Calculated properties

compound  symmetry  method  mean atomic volume [Å^3/atom]
Tb5Al4C6H2  R3m  r2SCAN meta-GGA  13.7